Computed values

We ran PET-OMAD-S (machine-learned potential) on L12 Pt3Pb (Pm-3m) (remark: without LO-TO splitting) and found that its highest Γ-point phonon frequency is 155 cm⁻¹.